Simulation summary

Crystal, Symmetry, System, Method, Remark, Result
HfNb₂MoO₆, "R3, rhombohedral", -, r2SCAN+D3(BJ), -, calculated band gap 0.42 eV
Ti2SnC, R3m, on the lattice of Ti2GaC, r2SCAN, without LO-TO splitting, top optical phonon 672 cm⁻¹
NiAu₂Sn₂, "P-6m2, hexagonal", -, HSE06, -, density of states within about 0.2 eV of the Fermi level 0.264 states/eV per atom
Cd₄RhCu, "I422, tetragonal", -, AM05, -, calculated band gap 0.00 eV
ScNi₄Sb, "F-43m, cubic", -, LDA, "doubtful: the average over energy may be far from the value at the Fermi level itself, and can even change the other way", density of states within about 0.2 eV of the Fermi level 1.000 states/eV per atom
Mg₄Mn₄Si₃Ge, "I4mm, tetragonal", "ε_[110] = +1%, uniaxial", PET-OMat-S (machine-learned potential), not the ground state, volume 15.8 Å³ per atom
InAl3N3As, R3m, +0.75% biaxial strain in the (0001) plane, MACE-MPA-0 (machine-learned potential), -, "energy relative to the unstrained cell 1.092 meV/atom; mean in-plane stress, positive in tension 1.615 GPa"
Ga₄AlP₄Sb, "Imm2, orthorhombic", (001)-plane biaxial strain: -1%, r2SCAN, -, volume 21.6 Å³ per atom
Ti2ZnGe, P4/mmm, -, HSEsol, -, lowest optical phonon at the zone centre (negative if imaginary) 173.2 cm⁻¹
ordered Sc₀.₅In₀.₅N, "P2/m, monoclinic", -, r2SCAN, -, calculated band gap 1.97 eV
MgAg₂GeS₄, "I-42m, tetragonal", -, r2SCAN, -, lattice constant a 5.525 Å; lattice constant c 11.74 Å; density 4.087 g/cm³; mean distance to the nearest neighbour 2.342 Å
BaTiF₆, "Fm-3m, cubic", -, r2SCAN, -, static permittivity 6.0